Calculated properties

Task: estimate the LDA result for a 4-layer WS2 slab in the AbA-BcB-CaC-AcA configuration (atomic planes listed from the bottom, A/B/C for anions and a/b/c for cations) (remark: not checked against measurements).
Answer: vertical distance between the adjacent surface atomic planes of layers 1 and 2, counted from the bottom 2.936 Å, vertical distance between the adjacent surface atomic planes of layers 2 and 3, counted from the bottom 2.940 Å and vertical distance between the adjacent surface atomic planes of layers 3 and 4, counted from the bottom 2.942 Å